First-principles data

CsBrF (I4/mmm), gap: HSE06, wavelength: 589, thickness: 500
functional: r2SCAN with independent particles and HSE06's gap, at long wavelengths
static refractive index in the independent-particle approximation: 1.75
zero-frequency birefringence at the independent-particle level: 0.549

Ti4Re3Al (Im-3m)
functional: r2SCAN
net magnetic moment μ: 0.00 μB per atom

CsBrCl2 (R-3m)
functional: r2SCAN
ε∞: 3.31

Th2AsS (P4/mmm)
functional: r2SCAN
V/N: 25.4 Å³ per atom